Compound	Space group	System	Theory	Remark	∫(ρ↑ − ρ↓) dV over the atom's Voronoi cell [electrons]
HfZrO4	Pc	C on O's site next to W on Hf's site, polar orthorhombic phase, Hf and Zr in alternate (001) planes, charge +1, spin 1/2, on the O site with 2 Hf and 1 Zr at a mean 2.11 Å, about C1 symmetry, nucleus: Zr with 6 O at 2.03 to 2.26 Å and 1 C at 2.36 Å, 2.36 Å from the atom with the most spin	r2SCAN on HSE06 geometries	this charge is never the stable one	-0.003
monoclinic O2Zr	No. 14	Ge-Ti pair (GeZr–TiZr), charge +1, spin 1/2, about C1 symmetry, nucleus: Ti with 7 O at 1.84 to 2.44 Å, part of the defect, 2.02 Å from the atom with the most spin	r2SCAN on HSE06 geometries	a lower, rearranged state exists	-0.031
monoclinic HfO2	P21/c	F on O's site next to Nb on Hf's site, charge +1, spin 1/2, on the O site with 3 Hf at a mean 2.08 Å, about C1 symmetry, nucleus: Hf with 7 O at 2.04 to 2.25 Å, 3.37 Å from the atom with the most spin	DD-PBE0 on HSE06 geometries	-	0.003
4H-CSi	-	B-Mg pair (BC–MgSi), 4H polytype, charge 0, spin 1/2, on the hexagonal site of Si and the quasi-cubic site of C, about C1 symmetry, nucleus: C with 3 Si at 1.83 to 1.85 Å and 1 Mg at 2.07 Å, 3.43 Å from the atom with the most spin	r2SCAN on HSE06 geometries	this charge is never the stable one	0.104
diamond cubic Si	Fd-3m	As on Si's site next to S on Si's site, charge 0, spin 1/2, about Cs symmetry, nucleus: Si with 1 S at 2.30 Å and 3 Si at 2.33 to 2.35 Å, with the most spin, mean of 2 alike	PBEsol on HSE06 geometries	the cell is far too small for this state	0.074
hexagonal La2O3	No. 164	N-H pair (N_O–H_i), charge -1, spin 1/2, on the O site with 6 La at a mean 2.73 Å, about C3v symmetry, nucleus: La with 7 O at 2.36 to 2.82 Å, 4.23 Å from the atom with the most spin, mean of 3 alike	PBEsol on HSE06 geometries	this charge is never the stable one	0.044
zinc blende GeSi	-	Si-site Ag (AgSi), an ordered alloy, charge -1, spin 1, about C3v symmetry, nucleus: Ge with 3 Si at 2.36 to 2.39 Å and 1 Ag at 2.50 Å, 2.5 Å from the atom with the most spin, mean of 3 alike	PBEsol on HSE06 geometries	the ground state is unsure	0.205